When a substitutional cerium impurity at the zirconium site in monoclinic zirconia is calculated with hybrid DFT (HSE06) (remark: less sure for a partly filled d or f shell; the host's gap may be too narrow; not checked against measurements), the transition level ε(−/0) measured from the VBM is 3.57 eV and the transition level ε(−/0) measured down from the CBM is 1.69 eV.

When the Sn vacancy (V_Sn) in a free-standing puckered SnSe monolayer is calculated with dielectric-dependent range-separated hybrid r²SCAN (remark: depends on the cell's size; one charge is never the lowest in HSE06 (negative U); such values missed their lab check), the transition level ε(0/+) measured from the VBM is -0.02 eV, the transition level ε(0/+) measured down from the CBM is 2.21 eV, the position of the +1/0 defect transition level relative to E_vac is -5.10 eV, the transition level ε(−/0) measured from the VBM is 0.94 eV, the transition level ε(−/0) measured down from the CBM is 1.25 eV and the position of the 0/-1 defect transition level relative to E_vac is -4.14 eV.

When Se-substitutional Si in freestanding ML 2H-MoSe2 is calculated with dielectric-dependent range-separated hybrid r²SCAN (remark: depends on the cell's size; such values missed their lab check), the transition level ε(0/+) measured from the VBM is 0.10 eV, the transition level ε(0/+) measured down from the CBM is 2.33 eV and the position of the +1/0 defect transition level relative to E_vac is -5.88 eV.

When Hg on Si's site in α-quartz SiO2 (P3221) (in its lowest form at each charge) is calculated with HSEsol (remark: a doubtful state; not checked against measurements), the transition level ε(−/0) measured from the VBM is 3.18 eV.

We ran r²SCAN with HSE06 band edges on a substitutional tantalum impurity at the boron site in cubic boron arsenide (F-43m) (remark: spin-orbit coupling matters here, and is left out; less sure for a partly filled d or f shell; a charge may not be stable) and found that its transition level ε(+/2+) measured from the VBM is 0.20 eV, its transition level ε(+/2+) measured down from the CBM is 1.63 eV, its transition level ε(2−/−) measured from the VBM is 1.82 eV and its transition level ε(2−/−) measured down from the CBM is 0.01 eV.

When a substitutional hafnium impurity at the zinc site in wurtzite zinc oxide is calculated with HSE06 + a hydrogenic model with r²SCAN's band mass (remark: spin-orbit coupling matters here, and is left out; less sure for a partly filled d or f shell; the host's gap may be too narrow), the transition level ε(+/2+) measured from the VBM is 2.41 eV, the transition level ε(+/2+) measured down from the CBM is 0.13 eV, the transition level ε(0/+) measured from the VBM is 2.51 eV and the transition level ε(0/+) measured down from the CBM is 0.03 eV.

When interstitial As in zinc-blende AlP (F-43m) is calculated with r²SCAN with HSE06 band edges (remark: a lower state may be missing; the guest may have taken a host atom's site; an unsure finite-size correction), the transition level ε(+/3+) measured from the VBM is 0.44 eV and the transition level ε(+/3+) measured down from the CBM is 1.84 eV.

We ran hybrid DFT (HSE06) on a titanium interstitial in diamond cubic silicon (Fd-3m) (N↑ − N↓ equivalent to 2 μB at q = +2 and 3 μB at q = +1) (remark: this level is far from its measurements) and found that its transition level ε(+/2+) measured from the VBM is 0.13 eV and its transition level ε(+/2+) measured down from the CBM is 1.01 eV. As measured, Si (Fd-3m) has a defect level above the valence band of 0.29 eV (for Ti, double donor, interstitial Ti, trap H180, apparent activation energy, DLTS) and a defect level above the valence band of 0.28 eV (for Ti, double donor, interstitial).

We ran DD-RSH-CAM on interstitial W in rhombohedral YOF (R-3m) (remark: a lower state may be missing; spin-orbit coupling matters here, and is left out; less sure for a partly filled d or f shell; a charge may not be stable; the host's gap may be too wide; this method missed its lab check) and found that its transition level ε(3+/4+) measured from the VBM is 3.69 eV, its transition level ε(3+/4+) measured down from the CBM is 4.83 eV, its transition level ε(2+/3+) measured from the VBM is 3.92 eV and its transition level ε(2+/3+) measured down from the CBM is 4.60 eV.

When Ge on C's site in 4H-SiC (P63mc) (on the 2b site with 4 Si neighbours at a mean 1.88 Å) is calculated with G₀W₀@r²SCAN + r²SCAN relaxation energies (remark: the host's gap may be too narrow; not converged with the cell's size; not checked against measurements), the transition level ε(0/+) measured from the VBM is 0.47 eV.

When a substitutional iridium impurity at the indium site in ZB indium phosphide (N↑ − N↓ equivalent to 0 μB at q = +2 and 1 μB at q = +1) is calculated with DD-r²SCAN, the transition level ε(+/2+) measured from the VBM is 0.35 eV and the transition level ε(+/2+) measured down from the CBM is 1.13 eV.

When a substitutional arsenic impurity at the oxygen site in rutile germanium dioxide is calculated with DD-RSH-CAM (remark: the host's gap may be too wide; this method missed its lab check), the transition level ε(0/3+) measured from the VBM is 3.68 eV, the transition level ε(0/3+) measured down from the CBM is 1.56 eV, the transition level ε(−/0) measured from the VBM is 4.54 eV and the transition level ε(−/0) measured down from the CBM is 0.69 eV.

When a gold interstitial in rock-salt magnesium oxide is calculated with G₀W₀@r²SCAN + r²SCAN relaxation energies (remark: a lower state may be missing; spin-orbit coupling matters here, and is left out; less sure for a partly filled d or f shell; a charge may not be stable; the host's gap may be too narrow; not converged with the cell's size; not checked against measurements), the transition level ε(0/+) measured from the VBM is 6.13 eV and the transition level ε(−/0) measured from the VBM is 5.80 eV.

When a gold interstitial in Si2ON2 (disilicon dinitride oxide) (Cmc21) is calculated with G₀W₀@r²SCAN + r²SCAN relaxation energies (remark: a lower state may be missing; spin-orbit coupling matters here, and is left out; less sure for a partly filled d or f shell; the carriers may be the host's own; the host's gap may be too narrow; not converged with the cell's size; not checked against measurements), the transition level ε(0/+) measured from the VBM is 4.15 eV and the transition level ε(−/0) measured from the VBM is 4.45 eV.

When substitutional NO on the Se site in a freestanding 2H-WSe2 monolayer is calculated with dielectric-dependent range-separated hybrid r²SCAN (remark: such values missed their lab check), the transition level ε(0/+) measured from the VBM is 0.32 eV, the transition level ε(0/+) measured down from the CBM is 2.25 eV, the position of the +1/0 defect transition level relative to E_vac is -5.44 eV, the transition level ε(−/0) measured from the VBM is 1.37 eV, the transition level ε(−/0) measured down from the CBM is 1.20 eV and the position of the 0/-1 defect transition level relative to E_vac is -4.39 eV.

When a copper interstitial in molybdenite (molybdenum disulfide) (P63/mmc) is calculated with hybrid DFT (HSE06) (remark: a lower state may be missing; less sure for a partly filled d or f shell; this method missed its lab check), the transition level ε(0/+) measured from the VBM is 1.25 eV and the transition level ε(0/+) measured down from the CBM is 0.20 eV.

When a hydrogen interstitial in In4AsP3 (P-43m) (ordered alloy) is calculated with DD-RSH-CAM (remark: a charge may not be stable; a lower state may be missing; this method missed its lab check), the transition level ε(−/+) measured from the VBM is 1.12 eV and the transition level ε(−/+) measured down from the CBM is 0.05 eV.

When As on O's site in β-Ga2O3 (C2/m) (on the O site with 3 Ga neighbours at a mean 1.91 Å, net spin 0 μB at charge +1 and 1 μB at charge 0, in a metastable form at charge +1) is calculated with hybrid DFT (HSE06) (remark: one charge is never the lowest (negative U)), the transition level ε(0/+) measured from the VBM is 2.90 eV and the transition level ε(0/+) measured down from the CBM is 1.31 eV.

When an adatom of O on free-standing monolayer GeS (puckered) is calculated with r²SCAN+rVV10 (remark: one charge is never the lowest in HSE06 (negative U); an unsure charge correction; such values missed their lab check), the transition level ε(2−/−) measured from the VBM is 1.68 eV, the transition level ε(2−/−) measured down from the CBM is 0.30 eV and the position of the -1/-2 defect transition level relative to E_vac is -3.66 eV.

When a vacancy of Sb in free-standing monolayer antimonene (buckled honeycomb) is calculated with r²SCAN+rVV10 (remark: depends on the cell's size; such values missed their lab check), the transition level ε(0/+) measured from the VBM is -0.03 eV, the transition level ε(0/+) measured down from the CBM is 1.53 eV and the position of the +1/0 defect transition level relative to E_vac is -5.10 eV.

When a nitrogen interstitial in cubic indium oxide is calculated with r²SCAN with HSE06 band edges (remark: a lower state may be missing; an unsure finite-size correction; the host's gap may be too narrow), the transition level ε(2+/3+) measured from the VBM is 0.90 eV and the transition level ε(2+/3+) measured down from the CBM is 1.71 eV.

We ran DD-RSH-CAM + a hydrogenic model with r²SCAN's band mass on a substitutional zinc impurity at the indium site in In3AlAs4 (P-43m) (ordered alloy) (remark: spin-orbit coupling matters here, and is left out; this method missed its lab check) and found that its transition level ε(−/0) measured from the VBM is 0.04 eV and its transition level ε(−/0) measured down from the CBM is 1.11 eV.

When interstitial O in amorphous In-Ga-Zn oxide (In:Ga:Zn = 5:1:6) (at a site where it rests at charge 0 as a peroxide ion, with O bonded to In at 2.17 Å, Zn at 2.21 Å, In at 2.55 Å, and O bonded to In at 2.13 Å, In at 2.38 Å, In at 2.41 Å) is calculated with DFT (r2SCAN) (remark: a learned potential made the glass; not checked against measurements, and a related check on crystals missed; one site in one model; in a larger cell the conduction band may take its electrons), the transition level ε(2−/0) measured from the VBM is 0.58 eV.

We ran hybrid DFT (HSE06) on a boron interstitial in Si2CN4 (silicon carbodiimide nitride) (Aea2) (remark: a lower state may be missing; the host's gap may be too narrow; this method missed its lab check) and found that its transition level ε(+/3+) measured from the VBM is 1.14 eV, its transition level ε(+/3+) measured down from the CBM is 4.67 eV, its transition level ε(0/+) measured from the VBM is 2.94 eV, its transition level ε(0/+) measured down from the CBM is 2.87 eV, its transition level ε(−/0) measured from the VBM is 3.39 eV and its transition level ε(−/0) measured down from the CBM is 2.42 eV.